First-principles data

CH₃C(CH₂)(CH₃)N on Si-precovered (14.8 nm⁻²), Si-terminated Mo₃Si(110), A = 1.35 nm²
functional: RPBE//rev-vdW-DF2
remark: the same calculation in rev-vdW-DF2 missed its lab check on clean surfaces; the surface itself rearranges; an adsorbed state may be short-lived; the layer has a lower arrangement that the search missed
formation energy (against CH4(g), NH3(g) and H2(g)): 3.97 eV
change in adsorption energy from the clean surface (positive if weaker): -0.02 eV

atomic Al adsorbed on Rh(211) precovered with 5.6 Al per nm², 1.78 nm² cell
functional: optB88-vdW//rev-vdW-DF2
remark: the same calculation in rev-vdW-DF2 missed its lab check on clean surfaces
formation energy (against Al(s)): -1.42 eV

SiH₃SiHSiH₃ adsorbate on the Si termination of CoSi₂(111) with an existing CO adlayer (3.6 CO nm⁻²), A = 1.12 nm²
functional: optB88-vdW//rev-vdW-DF2
remark: the same calculation in rev-vdW-DF2 missed its lab check on clean surfaces; an adsorbed state may be short-lived
formation energy (against SiH4(g) and H2(g)): -0.77 eV

V_O near the Al₂SiO₅/GaN(0001) interface, 3.3 Å into the amorphous Al2SiO5 from interface 1, the Ga face, (0001), of GaN against Al2SiO5, at a site bonded to 2 Al + 1 Si, Fermi level at the VBM of GaN, against O2 molecules
functional: r2SCAN meta-GGA
remark: one site in one model; not checked against measurements
formation energy (charge +1): 5.18 eV
formation energy (charge 0): 6.45 eV

CH₃C adsorbate on NiAl(100), Al-terminated
functional: rev-vdW-DF2
remark: this method missed its lab check; some starts fell apart, so it may be short-lived
formation energy (against CH4(g) and H2(g)): 1.39 eV

CH2OH adsorbed on Mo(110) precovered with 8.0 O per nm², 1.12 nm² cell
functional: optB88-vdW//rev-vdW-DF2
remark: the same calculation in rev-vdW-DF2 missed its lab check on clean surfaces
formation energy (against CH4(g), H2O(g) and H2(g)): 0.73 eV
change in adsorption energy from the clean surface (positive if weaker): 0.24 eV

Hf replacing Zn near the interface of an amorphous HfO₂ layer on amorphous InGaZn₄O₇, 1.5 Å into the amorphous InGaZn4O7 from interface 1, at a site bonded to 4 O, Fermi level at the VBM of amorphous InGaZn4O7, against hcp Hf and hcp Zn
functional: HSE06 hybrid DFT
remark: one site in one model; includes a wider rearrangement of the stack; not converged with the cell's size; a hybrid's energy for a metal is a doubtful reference; not checked against measurements
formation energy (charge +2): -10.48 eV

cyclic CH₂CH₂CHCHCH₂CHCHCH adsorbed on the Pt(111) surface
functional: r2SCAN+rVV10//rev-vdW-DF2
remark: the same calculation in rev-vdW-DF2 missed its lab check
formation energy (against CH4(g) and H2(g)): 6.60 eV

CH₂ on C₂H₅-precovered Ru(0001) (5.9 C₂H₅/nm²), A = 1.02 nm²
functional: rev-vdW-DF2
remark: this method missed its lab check on clean surfaces; the layer rearranges into a higher form than its reference, and a lower one may exist
formation energy (against CH4(g) and H2(g)): 0.92 eV
change in adsorption energy from the clean surface (positive if weaker): 0.52 eV

SiCl adsorbed on Ni-terminated δ-Ni2Si(100) (axes b < a < c) precovered with 3.8 SiCl per nm², A = 1.05 nm²
functional: RPBE//rev-vdW-DF2
remark: the same calculation in rev-vdW-DF2 missed its lab check on clean surfaces
formation energy (against SiH4(g), HCl(g) and H2(g)): -1.19 eV
change in adsorption energy from the clean surface (positive if weaker): 0.23 eV

SiH₂CH₃ on TaSi₂(10-12) with Si termination and an Br precoverage of 7.9 per nm², A = 1.53 nm²
functional: RPBE//rev-vdW-DF2
remark: the same calculation in rev-vdW-DF2 missed its lab check on clean surfaces; the surface itself rearranges; the layer rearranges into a higher form than its reference, and a lower one may exist; the layer has a lower arrangement that the search missed; may include a further rebuilding of the surface
formation energy (against CH4(g), SiH4(g) and H2(g)): 1.57 eV
change in adsorption energy from the clean surface (positive if weaker): 1.61 eV

F_i defect in amorphous Ga-Zn oxide, cation ratio Ga:Zn = 1:2, mean over sites, Fermi level at the conduction band minimum, against ½F₂
functional: r2SCAN meta-GGA
remark: a learned potential made the glass; not checked against measurements
formation energy (charge -1): -3.53 eV

cyclo[CCHCHCHCH] on Ir(211) at a preadsorbed O coverage of 5.5 nm⁻², A = 1.09 nm²
functional: r2SCAN+rVV10//rev-vdW-DF2
remark: the same calculation in rev-vdW-DF2 missed its lab check on clean surfaces
formation energy (against CH4(g) and H2(g)): 5.38 eV
change in adsorption energy from the clean surface (positive if weaker): 1.02 eV

Si vacancy near the SiO₂/Si(111) interface, in Si, 4.0 Å from interface 1, site coordinated by 4 Si, E_F at the Si VBM, chemical potential referenced to Si
functional: HISS
remark: one site in one model; a nearby site is lower; a lower state of another sort isn't counted; not checked against measurements
formation energy (charge +2): 4.67 eV
formation energy (charge +1): 4.47 eV
formation energy (charge -1): 5.64 eV
formation energy (charge -2): 7.15 eV

Al replacing Zr near the interface of an amorphous ZrO₂ layer on amorphous Al₂O₃, 4.7 Å into the amorphous ZrO2 from interface 1, at a site bonded to 6 O, Fermi level at the VBM of amorphous ZrO2, against fcc Al and hcp Zr
functional: r2SCAN meta-GGA
remark: one site in one model; not checked against measurements
formation energy (charge -1): 4.63 eV

O_i near the SiO₂/4H-SiC(11-20) interface, 0.6 Å past interface 1 into the amorphous SiO₂, for q = +2 bound to 2 Si, for q = -2 bound to 2 Si, E_F at the 4H-SiC valence-band edge, reference O₂ molecules
functional: HISS
remark: one site in one model; its rebonding leaves an atom further out short of a bond; its depth differs with its charge; not checked against measurements
formation energy (charge -1): 1.39 eV